[HSE06] monoclinic HfO2 (space group P21/c), C on O's site next to Ca on Hf's site, in its lowest form at each charge (remark: the pair may not be bound; the supercell may bias an open shell's anisotropy; not checked against measurements): slope of the formation energy with tensile biaxial strain in the (001) plane (charge -3, Fermi level at the valence band top) = -370 meV/%, slope of the formation energy with tensile strain under uniaxial stress along [100] (charge -3, Fermi level at the valence band top) = -194 meV/%
[r2SCAN+rVV10] C (space group P63/mmc), brittle cleavage parallel to the (11-20) crystallographic plane, layered graphitic form, cut through a 1.23 Å gap between planes of atoms: density of broken bonds = 14.1 per nm², longitudinal elastic stiffness along the plane's normal = 1111 GPa
[LAK on r2SCAN geometries] InSb (F-43m) at a substitutional Zn doping level of 2.3×10²⁰ cm⁻³ (In-site dopant fraction x = 1.56%), periodically arranged neutral impurities, cell dimensions from r2SCAN+rVV10 for the undoped crystal, no spin-orbit interaction (remark: the same calculation in HSE06 missed its lab check): calculated change in the band gap on doping (between the host-like band edges) = -0.007 eV
[binary-encounter-Bethe (BEB) theory on G0W0 levels//ωB97X-D3(BJ)] gaseous Te(iPr)Cl, name: chloro(isopropyl)tellurium (remark: not checked against measurements): total electron-impact ionization cross section at 70 eV = 17.8 Å², total electron-impact ionization cross section at 100 eV = 16.8 Å², total electron-impact ionization cross section at 200 eV = 12.7 Å², total electron-impact ionization cross section at 500 eV = 7.21 Å², total electron-impact ionization cross section at 1000 eV = 4.30 Å²
[rev-vdW-DF2] Ni(CO)4 adsorbate on the Si termination of NiSi2(111) with an existing CO adlayer (5.2 CO nm⁻²), 1.15 nm² surface supercell: net Bader charge on the adsorbate = -0.03 e, work function change on adsorption = -0.11 eV, highest harmonic wavenumber of the adsorbate = 2097 cm-1
[r²SCAN] wurtzite-type ZnO with beryllium substituted on 25% of the cation sites, (0001)-oriented film at 0% epitaxial strain, biaxial, one Zn36Be12O48 special quasirandom structure, uniform switching through the hexagonal layered (h-BN-type) phase (remark: not checked against measurements): switching barrier = 224.1 meV per formula unit, energy of the reversed state relative to the start, with the dopants left in place = -3.0 meV per formula unit, spontaneous polarization (half the charge switched along c) = 92.0 μC/cm²
[r²SCAN] substitutional Si on the Zr site in amorphous ZrB2, site average (remark: not checked against measurements; a learned potential made the glass; some hops differ from the host atom's; only 2 sites gave a value; sites were chosen for an easy hop of the host's atom): activation energy of the vacancy hop relative to Zr's own (barrier difference less binding) = -0.75 eV
[HSE06] diamond-cubic Ge, C(Ge)-H(i) associate, at the measured lattice, charge 0, spin 1/2, about C3v symmetry, nucleus: Ge with 4 Ge at 2.43 to 2.45 Å, 3.78 Å from the atom with the most spin, mean of 3 alike (remark: the isotropic part lacks core polarization): principal ⁷³Ge hyperfine value (smallest in size) = -14.7 MHz, principal ⁷³Ge hyperfine value (middle in size) = -15.3 MHz, principal ⁷³Ge hyperfine value (largest in size) = -20.1 MHz